compound & system & method & result \\
\hline
H-terminated Si(111) with one H per top-layer Si atom & etch step (*Si)SiBr3 → *SiBr + SiBr2(g) (SiBr2 leaving), in-plane supercell area: 1.15 nm2 & r2SCAN+rVV10 & Si-Br distance at the transition state (a bond that the reaction forms) 2.54 Å; Si-Br distance at the transition state (a bond that the reaction breaks) 2.47 Å; Si-Si distance at the transition state (a bond that the reaction breaks) 2.75 Å; lower bound on the transition state's imaginary frequency 109 cm-1 \\
geminal-silanol-terminated α-quartz SiO$_{2}$(0001) (9.7 OH nm⁻²) & etch step (*O)2SiF2 + HBr(g) → (*O)SiBrF2 + *OH (HBr breaking the Si-O back bond), lateral cell size: 1.44 nm² & r2SCAN+rVV10 & Si-Br distance at the transition state (a bond that the reaction forms) 2.40 Å; O-H distance at the transition state (a bond that the reaction forms) 0.98 Å; Br-H distance at the transition state (a bond that the reaction breaks) 2.25 Å; Si-O distance at the transition state (a bond that the reaction breaks) 1.93 Å \\